| Formula | Symmetry | Case | Method | Remark | Isotropic ¹¹B hyperfine coupling a [MHz] | Axial ¹¹B hyperfine coupling b (A∥ = a + 2b) [MHz] |
|---|---|---|---|---|---|---|
| h-BN | P63/mmc | Si–vacancy defect pair (Si_{B}–V_{N}), at the measured lattice, charge +1, spin 1/2, about C2 symmetry, nucleus: B with 3 N at 1.43 to 1.44 Å, 2.45 Å from the atom with the most spin, mean of 2 alike | r2SCAN on HSE06 geometries | in a test radical the isotropic part was over 25% off the all-electron value | 14.5 | 1.91 |